{"formula": "thermal ALD of rhodium on Rh(211) with RhCp(CO)2 as the precursor and NH3 as the co-reactant", "case": "doses: 10 Pa for 2 s then 100 Pa for 10 s, with 5 s purges", "xc": "a mean-field microkinetic model on r2SCAN+rVV10//rev-vdW-DF2 (worse than guessing on published processes)", "remark": "this model missed its lab check; every site acts as a step edge in the model; the precursor already loosens a ligand as it lands; the model has no sink for the precursor's carbon, so any that stays limits growth; no sign that the precursor is stable; the slab's lower magnetic state isn't used", "atomic layer deposition window, upper temperature (scanned 50–400 °C) [°C]": 400}
{"formula": "thermal ALD of Ir on Ir(111) from Ir(C2H4)2(acac), then N2O", "case": "doses: 10 Pa for 2 s then 100 Pa for 10 s, with 5 s purges, acac: acetylacetonate", "xc": "a mean-field microkinetic model on optB88-vdW//rev-vdW-DF2 (worse than guessing on published processes)", "remark": "this model missed its lab check; depends on steps whose barriers are unknown; the model has no sink for the precursor's carbon, so any that stays limits growth; no sign that the precursor is stable; near this end, the outcome rests on a by-product's vapour pressure, which is very unsure", "atomic layer deposition window, upper temperature (scanned 50–400 °C) [°C]": 350}
{"formula": "thermal ALD of Ru on Ru(0001) from Ru(cymene)(tmm), then HCOOH", "case": "doses: 10 Pa for 2 s then 100 Pa for 10 s, with 5 s purges, cymene: p-cymene, tmm: trimethylenemethane", "xc": "a mean-field microkinetic model on optB88-vdW//rev-vdW-DF2 (worse than guessing on published processes)", "remark": "this model missed its lab check; the model has no sink for the precursor's carbon, so any that stays limits growth; no sign that the precursor is stable", "atomic layer deposition window, upper temperature (scanned 50–400 °C) [°C]": 400}
{"formula": "Mo growth on Mo(321) by thermal ALD, half-cycle A: Mo(C6H6)2, half-cycle B: HCOOH", "case": "doses: 10 Pa for 2 s then 100 Pa for 10 s, with 5 s purges", "xc": "a mean-field microkinetic model on rev-vdW-DF2 (worse than guessing on published processes)", "remark": "this model missed its lab check; every site acts as a step edge in the model; the precursor already loosens a ligand as it lands; the model has no sink for the precursor's carbon, so any that stays limits growth; no sign that the precursor is stable; saturation is unsure, as dense layers rebuild the surface; rests on which adsorbates are assumed to crowd each other; the precursor may go on decomposing, so the real window may end far lower; the film may be impure", "atomic layer deposition window, upper temperature (scanned 50–400 °C) [°C]": 400}